compound; symmetry; case; functional; remark; result
clean Pt(111); -; "O atom (in C5O5W; bonded to C; O-C 1.16 Å; one of 4 alike) of the adsorbed product of the step W(CO)6 → W(CO)5* + CO*, adsorbed at an areal density of 0.94/nm²"; r²SCAN+rVV10; "the program warned about the relaxation's electronic state; the product may have lower forms"; height above the adsorbate-free surface's top heavy atom 3.1 Å
SrZrO3 (perovskite, 8 f.u.) with Er-for-Zr substitution (×2) and O vacancy (×1); -; stress-free Pm cell, most stable ordering found, pseudocubic frame with a ≤ b ≤ c, single-domain state at 0 K, strain held fixed; DFT (LDA); "the same calculation in r2SCAN+rVV10 missed its lab check; the cell is polar, so this may be a frozen ferroelectric's response"; "lowest principal static permittivity 25.6; middle principal static permittivity 28.5; highest principal static permittivity 36.1"
diffusion of the pair of substitutional Ge and a vacancy on Si sites along the (114)[1-10] symmetric tilt grain boundary in C11b WSi2; -; -; DFT-PBEsol; "not checked against measurements; may be too low, as the bulk's cell is small"; migration barrier in the easiest direction minus the bulk's, plus the segregation energy -1.40 eV
α-gallium nitride; -; (Ge_Ga + Mn_Ga) complex, charge 0, spin 5/2, about C1 symmetry, nucleus: Ga with 4 N at 1.89 to 2.01 Å, 3.18 Å from the atom with the most spin; DFT-HSE06; -; "quadrupole coupling eQVzz/h of ⁶⁹Ga 19.2 MHz; field-gradient asymmetry η 0.87; net spin on the atom (in its Voronoi cell) 0.010 electrons; net s spin on the atom (in its PAW sphere) 0.002 electrons; net p spin on the atom (in its PAW sphere) 0.003 electrons; net d spin on the atom (in its PAW sphere) 0.003 electrons"
transfer of one iodine atom from AlI3* to the surface, leaving AlI2*, on Cl-modified RhAl(110) (Al/Rh-terminated, 5.9 preadsorbed Cl/nm²); -; lateral cell area: 1.01 nm²; optB88-vdW//rev-vdW-DF2; "the same calculation in rev-vdW-DF2 missed its lab check on clean surfaces' barriers; the saddle has no imaginary mode on a rigid slab"; energy of the transition state relative to the gas-phase reactant -1.61 eV
W(CO)6 adsorbed on F-terminated Si(100)-(2×1) with one F per dimer atom; -; adsorbed as the whole molecule, 0.85 per square nanometre; r²SCAN+rVV10; -; "deformation energy of the surface 0.01 eV; deformation energy of the adsorbate 0.04 eV; interaction energy of the deformed adsorbate and surface -0.69 eV; nonlocal dispersion term of the adsorption energy -0.42 eV"
H_i in amorphous In2O3; -; site-averaged; HSE06 + transition-state theory with r²SCAN prefactors; "a learned potential made the glass; not checked against measurements; leaves out hops that are too fast for the theory, which lowers the mean"; log10 of the lowest-barrier hop's rate per second (charge +1, the proton moves to another O, at 400 °C) 9.2
TiN(001)/a-HfO2/TiN(001) MIM structure; -; "N atom (bonded to 6 Ti at 2.06 to 2.13 Å; 3.5 Å from the defect's centre; 2.1 Å into the electrode from the electrode's outer plane) at interstitial H (3.2 Å into the electrode from the electrode's outer plane) in a stack"; r²SCAN ΔSCF; "atoms' shifts narrowly missed their lab check; one small model of the interface; the stack has a lower, rebuilt form"; core-level N 1s binding-energy shift (relative to the same atom without the defect) -0.07 eV
bare WC(0001), ending in W; -; ordered monolayer of the carboxylic acid C9H18O2 (R-COOH → RCOO* + ½ H2, R = octyl), 3.9 molecules per square nanometre, with 2 in the computational cell; optB88-vdW on rev-vdW-DF2 geometries; "not checked against measurements; noisy by about 0.05 eV"; work function of the uncoated surface 5.10 eV
an O vacancy near the interface of amorphous Al2O3 on β-Ga2O3(-201); -; 1.0 Å into the amorphous Al2O3 from interface 2; TASK; "one site in one model; a lower structure may be missing; the same calculation in HSE06 missed its lab check"; transition level above valence band of β-Ga2O3 (+2/0) 3.98 eV
tungsten; Im-3m; step along [010] on the (100) surface, obtained from the unreconstructed stepped (301) surface with single-layer steps and 4.7 Å terraces; RPBE on rescaled PBEsol geometries; "the same calculation in r2SCAN+rVV10 missed its lab check; not converged with the slab's thickness or the k-mesh; the unreconstructed terrace may be unstable against steps"; "step formation energy per period -59 meV; step formation energy per length -18.3 meV/Å"
Zr(CH3)2* → Zr(CH2)(CH3)* + H* elementary reaction on Si-terminated ZrSi2 ((021) facet, axes c < a < b); -; -; r²SCAN+rVV10//rev-vdW-DF2; this method puts whole depositions too far uphill; reaction energy (each species adsorbed separately) -0.84 eV
IrO2; P42/mnm; interstitial C, most stable site, C takes a site of O and pushes that atom out, C next to 1 O, host O displaced off the lattice sites, C taken from CH4 with release of H2; DFT-r2SCAN; not checked against measurements; "solution energy (without zero-point energy) 5.28 eV; solution energy (with zero-point energy) 4.77 eV"
wurtzite AlN with 12.5% In and 12.5% Y on the cation sublattice; -; σ = 0, Al36In6Y6N48 SQS (one configuration), homogeneous P reversal, wurtzite → h-BN-like → inverted wurtzite; DFT-r2SCAN; not checked against measurements; "switching barrier 263.5 meV per formula unit; energy of the reversed state relative to the start, with the dopants left in place 1.0 meV per formula unit; spontaneous polarization (half the charge switched along c) 120.7 μC/cm²"
monoclinic zirconia; P2_1/c; (Nb_Zr + Si_Zr) complex, energetically preferred configuration in each charge state; DD-r²SCAN; not checked against measurements; "relaxation volume (charge -1, Fermi level at the valence band top) 4.3 Å³; relaxation volume (charge -1, Fermi level at the conduction band bottom) 4.0 Å³"
(111)-oriented SrF2 surface; -; reaction Sr* + 2 F* + SiBr4(g) → Sr vacancy + SrFBr(g) + SiFBr3(g) at a top Sr atom (originally bonded to 7 F), A = 1.29 nm² per surface cell; ωB97M-V//r²SCAN+rVV10; r2SCAN+rVV10 missed its lab check on which materials etch; overall reaction energy per atom removed 5.84 eV
the aqueous oxidation of the Si-Si bond of Si(BH3⁻)(SiH3)(OH)-SiH3 (a cluster model of silicon with boron) by peracetic acid; -; 3 further explicit waters, etchant at 1 mol/L, one-step oxidation; ωB97M-V/SMD//B3LYP-D4; this method missed its lab check; Gibbs energy of the transition state relative to the separated reactants (2 Si-O bonds form, Si-Si breaks, O-O breaks and 2 H transfers, 25 °C) 94.7 kJ/mol
wurtzite aluminum nitride; P6_3mc; Hf_Al center, net spin moment: 1 μB for charge 0, 2 μB for charge -1; DFT-HSE06; the spin is unsure; "transition level above valence band (0/-1) 5.44 eV; transition level below conduction band (0/-1) 0.15 eV"
crystalline MnCl2; R-3m; etch reaction MnCl2(s) + dmpe(g) → MnCl2(dmpe)(g) (dmpe = 1,2-bis(dimethylphosphino)ethane); HSE06-D3(BJ)//r²SCAN+rVV10; only r2SCAN+rVV10 has a lab check's verdict; overall reaction energy per atom removed 0.48 eV
In-Ga-O in the amorphous phase (In:Ga at. ratio 2:1); -; "O atom (bonded to 2 In and 1 Ga; 3.13 Å from the defect) at an O vacancy (charge +2; the missing O was bonded to 2 In and 2 Ga; nearest metals In at 2.1 Å, Ga at 2.2 Å, In at 2.2 Å, Ga at 2.5 Å and Ga at 3.7 Å)"; LAK on r²SCAN geometries; "such values missed their lab check; a learned potential made the glass"; quadrupole coupling C_Q of ¹⁷O 5.23 MHz
reactant complex of the gas-phase abstraction Ti(CH3CH(CH3)O)4 + OH → Ti(CH3CH(CH2)O)(CH3CH(CH3)O)3 + H2O; -; multiplicity = 2; PBE0-D3(BJ)//ωB97X-D3(BJ); not checked against measurements; enthalpy at 298 K relative to the separated reactants -68.8 kJ/mol
pristine TiN(100); -; "C atom (in C3H8N; bonded to 3 H and C) of the adsorbed product of the step Zr(NEtMe)4 → Zr(NEtMe)3* + NEtMe*, adsorbed at an areal density of 0.86/nm²"; r²SCAN on r²SCAN+rVV10 geometries; "the product may have lower forms; the hole is probably overscreened in this small cell"; "Bader charge of C (with the core hole, counting its charge) -1.10 e; adsorbate's gain of Bader electrons with the core hole (which overstates the charge transfer) 0.68"
InGaZnO4 in the amorphous phase; -; "O atom (bonded to 2 Ga and 1 Zn; 3.12 Å from the defect) at an O vacancy with one H 2.2 Å away (charge -1; as H on metal; the missing O was bonded to 1 Ga and 2 Zn; the metals nearest to the vacant site are Zn at 1.6 Å, Ga at 1.7 Å, Zn at 1.7 Å, Zn at 2.7 Å and Zn at 3.3 Å)"; DFT-r2SCAN; "not checked against measurements; a learned potential made the glass; it may ionize in a larger cell; metals trap two of the electrons, and in HSE06 such forms are almost never as stable as charge +1; without the cell's charged background, about 0.2 eV higher per unit of positive charge; with the core hole its sign may differ"; "initial-state O 1s binding-energy shift (relative to its element's mean in the defect-free film) -0.05 eV; initial-state O 1s binding-energy shift (relative to the same atom without the defect) 0.06 eV"
amorphous In-Ga-Zn oxide (In:Ga:Zn = 4:1:1); -; O atom (neighbours In at 2.16 Å (which has 6 O), In at 2.16 Å (6 O), In at 2.23 Å (6 O), In at 2.24 Å (6 O)), defect-free, quenched sample 7, 1 eV broadening, energy scale calibrated to ZnO's measured peak; LAK with a full core hole on r²SCAN geometries; "such values missed their lab check; a learned potential made the glass"; "onset of the O K-edge absorption (where the cross-section reaches 0.25 Mb) 531.76 eV; centroid of the O K-edge absorption (over 528 to 548 eV) 538.06 eV; peak energy of the O K-edge absorption (1st of 2 peaks) 533.2 eV; peak energy of the O K-edge absorption (2nd of 2 peaks) 538.0 eV"